First-principles data

DFT-LDA gives YRhZn<sub>2</sub>Cd<sub>2</sub> (space group Imm2, no. 44) (remark: doubtful: the cell and its end members may not have kept one structure) an energy relative to the composition-weighted average of YRhZn<sub>4</sub> and YRhCd<sub>4</sub> in their F-43m forms of 39.98 meV per atom. hybrid DFT (HSE06) gives YRhZn<sub>3</sub>Cd (space group R3m, no. 160) (remark: doubtful: it includes the strain energy of another functional's geometry) an energy relative to the composition-weighted average of YRhZn<sub>4</sub> and YRhCd<sub>4</sub> in their F-43m forms of 25.99 meV per atom.